At the harmonic transition-state theory on optB88-vdW//rev-vdW-DF2 level, CH₃CH₂CH* dissociation to CH₃CH₂C* + H* at the (10-11) surface of ruthenium (remark: the same calculation in rev-vdW-DF2 missed its lab check on barriers) shows a log10(k1/s⁻¹), forward step, T = 200 °C of 11.4, a log10(k1/s⁻¹), forward step, T = 300 °C of 11.7, a log10(k1/s⁻¹), forward step, T = 400 °C of 11.9 and a common logarithm of the rate constant of the back reaction in s⁻¹ per site, at 300 °C and unit coverages of 3.5. At the harmonic transition-state theory on optB88-vdW//rev-vdW-DF2 level, BHOH* → BH* + OH* on Mo(111) (remark: the same calculation in rev-vdW-DF2 missed its lab check on barriers) shows a log10(k1/s⁻¹), forward step, T = 200 °C of 8.7, a log10(k1/s⁻¹), forward step, T = 300 °C of 9.5, a log10(k1/s⁻¹), forward step, T = 400 °C of 10.1 and a common logarithm of the rate constant of the back reaction in s⁻¹ per site, at 300 °C and unit coverages of 6.8.